When conduction-band electrons in ZnAg₂GeS₄ in Pmn2₁, no. 31 is calculated with r²SCAN + SOC, the thermoelectric power at 600 K and a carrier density of 1e+18 cm⁻³ is -378 μV K⁻¹, the thermoelectric power at 600 K and a carrier density of 1e+19 cm⁻³ is -192 μV K⁻¹ and the thermoelectric power at 600 K and a carrier density of 1e+20 cm⁻³ is -65 μV K⁻¹.

When hole-type charge carriers in elpasolite-type Rb$_{2}$NaAlF$_{6}$ is calculated with r²SCAN + SOC (remark: The holes are so heavy that they may hop rather than move in bands, which the calculation assumes), the thermoelectric power at 600 K and a carrier density of 1e+18 cm⁻³ is 886 μV K⁻¹, the thermoelectric power at 600 K and a carrier density of 1e+19 cm⁻³ is 687 μV K⁻¹, the thermoelectric power at 600 K and a carrier density of 1e+20 cm⁻³ is 489 μV K⁻¹ and the thermoelectric power at 600 K and a carrier density of 1e+21 cm⁻³ is 290 μV K⁻¹.

When conduction-band electrons in scheelite SrWO$_{4}$ is calculated with r²SCAN + SOC, the thermoelectric power at 600 K and a carrier density of 1e+18 cm⁻³ is -780 μV K⁻¹, the thermoelectric power at 600 K and a carrier density of 1e+19 cm⁻³ is -582 μV K⁻¹, the thermoelectric power at 600 K and a carrier density of 1e+20 cm⁻³ is -385 μV K⁻¹ and the thermoelectric power at 600 K and a carrier density of 1e+21 cm⁻³ is -198 μV K⁻¹.

We ran r²SCAN + SOC on conduction-band electrons in LiInP$_{2}$O$_{7}$ in P2$_{1}$, No. 4 and found that its thermoelectric power at 600 K and a carrier density of 1e+18 cm⁻³ is -506 μV K⁻¹, its thermoelectric power at 600 K and a carrier density of 1e+19 cm⁻³ is -310 μV K⁻¹ and its thermoelectric power at 600 K and a carrier density of 1e+20 cm⁻³ is -134 μV K⁻¹.

We ran HSE06 + SOC on conduction-band electrons in KGaH$_{2}$ in Cmcm, No. 63 and found that its thermoelectric power at 600 K and a carrier density of 1e+18 cm⁻³ is -441 μV K⁻¹, its thermoelectric power at 600 K and a carrier density of 1e+19 cm⁻³ is -249 μV K⁻¹ and its thermoelectric power at 600 K and a carrier density of 1e+20 cm⁻³ is -101 μV K⁻¹.

We ran HSE06 + SOC on hole-type charge carriers in w-BN in P6$_{3}$mc, No. 186 and found that its thermoelectric power at 600 K and a carrier density of 1e+18 cm⁻³ is 631 μV K⁻¹, its thermoelectric power at 600 K and a carrier density of 1e+19 cm⁻³ is 433 μV K⁻¹, its thermoelectric power at 600 K and a carrier density of 1e+20 cm⁻³ is 240 μV K⁻¹ and its thermoelectric power at 600 K and a carrier density of 1e+21 cm⁻³ is 87 μV K⁻¹.

When hole-type charge carriers in Cs$_{2}$HgPdCl$_{6}$ in I4/mmm, No. 139 is calculated with r²SCAN + SOC (remark: The undoped crystal's own electrons and holes change the coefficient by 10 μV/K or more up to 10¹⁸ per cm³ at 900 K, and the second set's often at heavier doping and lower temperature too. Those values hang on the gap, and on giving electrons and holes the same relaxation time. r2SCAN usually makes a gap too narrow. HSE06 gives these bands a gap of 2.15 eV), the thermoelectric power at 600 K and a carrier density of 1e+18 cm⁻³ is 688 μV K⁻¹, the thermoelectric power at 600 K and a carrier density of 1e+19 cm⁻³ is 490 μV K⁻¹, the thermoelectric power at 600 K and a carrier density of 1e+20 cm⁻³ is 295 μV K⁻¹ and the thermoelectric power at 600 K and a carrier density of 1e+21 cm⁻³ is 121 μV K⁻¹.

We ran r²SCAN + SOC on hole-type charge carriers in PtO in P4$_{2}$/mmc, No. 131 (remark: The undoped crystal's own electrons and holes change the coefficient by 10 μV/K or more up to 10²⁰ per cm³ at 300 K, up to 10²¹ at 600 K and up to 10²¹ at 900 K, and the second set's often at heavier doping and lower temperature too. Those values hang on the overlap, and on giving electrons and holes the same relaxation time. r2SCAN can close a real gap) and found that its thermoelectric power at 600 K and a carrier density of 1e+18 cm⁻³ is 50 μV K⁻¹, its thermoelectric power at 600 K and a carrier density of 1e+19 cm⁻³ is 52 μV K⁻¹, its thermoelectric power at 600 K and a carrier density of 1e+20 cm⁻³ is 72 μV K⁻¹ and its thermoelectric power at 600 K and a carrier density of 1e+21 cm⁻³ is 125 μV K⁻¹.

When holes in In2AsP in I-42d is calculated with r²SCAN + SOC (remark: The undoped crystal's own electrons and holes change the coefficient by 10 μV/K or more up to 10¹⁸ per cm³ at 600 K and up to 10¹⁹ at 900 K, and the second set's often at heavier doping and lower temperature too. Those values hang on the gap, and on giving electrons and holes the same relaxation time. r2SCAN usually makes a gap too narrow. HSE06 gives these bands a gap of 0.88 eV), the thermoelectric power at 600 K and a carrier density of 1e+18 cm⁻³ is 574 μV K⁻¹, the thermoelectric power at 600 K and a carrier density of 1e+19 cm⁻³ is 391 μV K⁻¹, the thermoelectric power at 600 K and a carrier density of 1e+20 cm⁻³ is 212 μV K⁻¹ and the thermoelectric power at 600 K and a carrier density of 1e+21 cm⁻³ is 85 μV K⁻¹.

We ran HSE06 + SOC on electrons in half-Heusler NbRuSb in F-43m and found that its thermoelectric power at 600 K and a carrier density of 1e+18 cm⁻³ is -536 μV K⁻¹, its thermoelectric power at 600 K and a carrier density of 1e+19 cm⁻³ is -340 μV K⁻¹, its thermoelectric power at 600 K and a carrier density of 1e+20 cm⁻³ is -160 μV K⁻¹ and its thermoelectric power at 600 K and a carrier density of 1e+21 cm⁻³ is -73 μV K⁻¹.

We ran HSE06 + SOC on conduction-band electrons in molybdenite (MoS$_{2}$) in P6$_{3}$/mmc, No. 194 and found that its thermoelectric power at 600 K and a carrier density of 1e+18 cm⁻³ is -717 μV K⁻¹, its thermoelectric power at 600 K and a carrier density of 1e+19 cm⁻³ is -519 μV K⁻¹, its thermoelectric power at 600 K and a carrier density of 1e+20 cm⁻³ is -322 μV K⁻¹ and its thermoelectric power at 600 K and a carrier density of 1e+21 cm⁻³ is -139 μV K⁻¹.

We ran r²SCAN + SOC on electrons in BaSnGe3O9 in P-6c2 and found that its thermoelectric power at 600 K and a carrier density of 1e+18 cm⁻³ is -462 μV K⁻¹, its thermoelectric power at 600 K and a carrier density of 1e+19 cm⁻³ is -268 μV K⁻¹ and its thermoelectric power at 600 K and a carrier density of 1e+20 cm⁻³ is -102 μV K⁻¹.

We ran r²SCAN + SOC on conduction-band electrons in CuGe$_{2}$P$_{3}$ in Cc, No. 9 (remark: The undoped crystal's own electrons and holes change the coefficient by 10 μV/K or more up to 10¹⁸ per cm³ at 300 K, up to 10¹⁹ at 600 K and up to 10²⁰ at 900 K, and the second set's often at heavier doping and lower temperature too. Those values hang on the gap, and on giving electrons and holes the same relaxation time. r2SCAN usually makes a gap too narrow. HSE06 gives these bands a gap of 0.64 eV) and found that its thermoelectric power at 600 K and a carrier density of 1e+18 cm⁻³ is -48 μV K⁻¹, its thermoelectric power at 600 K and a carrier density of 1e+19 cm⁻³ is -201 μV K⁻¹, its thermoelectric power at 600 K and a carrier density of 1e+20 cm⁻³ is -127 μV K⁻¹ and its thermoelectric power at 600 K and a carrier density of 1e+21 cm⁻³ is -80 μV K⁻¹.

When hole-type charge carriers in CoP$_{2}$ in P2$_{1}$/c, No. 14 is calculated with HSE06 + SOC, the thermoelectric power at 600 K and a carrier density of 1e+18 cm⁻³ is 615 μV K⁻¹, the thermoelectric power at 600 K and a carrier density of 1e+19 cm⁻³ is 428 μV K⁻¹, the thermoelectric power at 600 K and a carrier density of 1e+20 cm⁻³ is 246 μV K⁻¹ and the thermoelectric power at 600 K and a carrier density of 1e+21 cm⁻³ is 102 μV K⁻¹.

When holes in Mg2Si in Fm-3m is calculated with HSE06 + SOC, the thermoelectric power at 600 K and a carrier density of 1e+18 cm⁻³ is 480 μV K⁻¹, the thermoelectric power at 600 K and a carrier density of 1e+19 cm⁻³ is 444 μV K⁻¹, the thermoelectric power at 600 K and a carrier density of 1e+20 cm⁻³ is 252 μV K⁻¹ and the thermoelectric power at 600 K and a carrier density of 1e+21 cm⁻³ is 88 μV K⁻¹.

We ran r²SCAN + SOC on hole-type charge carriers in Mg$_{2}$AsN$_{3}$ in Cmc2$_{1}$, No. 36 and found that its thermoelectric power at 600 K and a carrier density of 1e+18 cm⁻³ is 742 μV K⁻¹, its thermoelectric power at 600 K and a carrier density of 1e+19 cm⁻³ is 544 μV K⁻¹, its thermoelectric power at 600 K and a carrier density of 1e+20 cm⁻³ is 348 μV K⁻¹ and its thermoelectric power at 600 K and a carrier density of 1e+21 cm⁻³ is 172 μV K⁻¹.